Simulation summary

monoclinic Na2PdTe2 (space group No. 12); r²SCAN; magnetization M 0.00 Bohr magnetons per atom
monoclinic AuAlSiTe4 (space group No. 5); r2SCAN+rVV10; magnetization M 0.00 Bohr magnetons per atom
tetragonal Rb2ZrBr4Cl2 (space group No. 139); r2SCAN+rVV10; magnetization M 0.00 Bohr magnetons per atom
tetragonal FeO(OH) (ferric oxyhydroxide) (space group No. 109); r²SCAN; magnetization M 0.00 Bohr magnetons per atom
tetragonal K3W4O12 (space group No. 123); GGA-PBEsol; magnetization M 0.00 Bohr magnetons per atom
monoclinic PbHf(PO4)2 (space group No. 12); r2SCAN+rVV10; magnetization M 0.00 Bohr magnetons per atom
triclinic Pb2HgCrO6 (space group No. 2); GGA-PBE; magnetization M 0.00 Bohr magnetons per atom
Ba2YbTaO6 (space group Fm-3m); r²SCAN; magnetization M 0.10 Bohr magnetons per atom
Sr2InTaO6 (space group C2); r²SCAN; magnetization M 0.00 Bohr magnetons per atom
monoclinic Mg2H(BH4)3 (space group No. 5); r²SCAN; magnetization M 0.00 Bohr magnetons per atom
orthorhombic Sr(OH)2·2H2O (space group No. 42); r2SCAN+rVV10; magnetization M 0.00 Bohr magnetons per atom
Ca6N3IF2 (space group P-3m1); r2SCANh; magnetization M 0.00 Bohr magnetons per atom